Simulation summary

When a two-dimensional (2D) nanosheet of scandium oxide bromide (Pmmn, orthorhombic) (1L nanosheet) is calculated with r2SCAN+D3(BJ)-ATM, the cleaving energy is 0.19 J/m². When InAlGa3Sb5 (Cm, monoclinic) is calculated with evGW0@r2SCAN, the computed E_gap is 1.00 eV. We ran GGA-PBEsol on a nickel substitutional on palladium in potassium hexafluoropalladate(IV) (P-3m1, trigonal) (1 out of 6) and found that its substitution energy is -0.78 eV. When SrCaCu2As2 (P-3m1, trigonal) is calculated with SevenNet-0 (machine-learned potential) (remark: without LO-TO splitting), the highest-frequency Γ mode without LO–TO splitting is 176 cm⁻¹. We ran SevenNet-0 (machine-learned potential) on the In2AlNP2 (010) surface (Imm2, orthorhombic) (d_slab = 9.8 Å) and found that its surface energy per unit area is 0.57 J/m². When the (110) surface of HgSb2 (I41/amd) (10.3 Å film) is calculated with GGA-PBEsol (remark: doubtful), the DOS within ~0.2 eV of E_F is 0.477 states/eV per atom. We ran MS2 on Hf5Ge3 (P63/mcm, hexagonal) and found that its DOS within ~0.4 eV of E_F is 0.489 states/eV per atom. We ran GGA-PBEsol on Co5NiGa6 (Cmmm) and found that its magnetic moment is 0.14 μB/atom.